compound, system, method, remark, result
clean Ru(0001) surface, "reaction butanal → C4H7O* + H* (by C-H scission), 1.01 nm² cell", RPBE//r2SCAN+rVV10, not checked against measurements, "energy change from isolated reactants to adsorbed products, surface annealed -0.30 eV"
MoOBr2* dissociation to MoBr2* + O* at the (321) surface of molybdenum, -, RPBE//rev-vdW-DF2, this method puts whole depositions too far uphill; a pose with a barely broken bond is lower, "reaction energy E_rxn, non-interacting separate adsorbates -0.72 eV"
α-cristobalite SiO2(101) slab with 4.9 single Si–OH groups per square nanometer of surface, "reaction O-AlMe2* + OH → O-AlMe(OH)* + Me (ligand's substitution by a radical; following O-H* + AlMe3 → O-AlMe2* + CH4; the grafted Al is bonded to one O and one OH of the surface), 1.63 nm² cell", HSE06-D3(BJ)//r2SCAN+rVV10, not checked against measurements, "final-state energy with the by-product desorbed, referenced to the isolated reactants -2.17 eV; reaction energy at the best site found, after byproduct desorption and relative to the separated reactants -2.29 eV; relative energy of the adsorbed product state before desorption (separated reactants = 0) -2.37 eV; energy change on desorption of the product molecule (adsorbed → gas) 0.21 eV"
AlH3Cl* dissociation to AlH3* + Cl* at the (111) surface of iridium, -, RPBE//rev-vdW-DF2, this method puts whole depositions too far uphill; a bond is so stretched that an adsorbate may be little more than its pieces, "reaction energy E_rxn, non-interacting separate adsorbates 1.36 eV"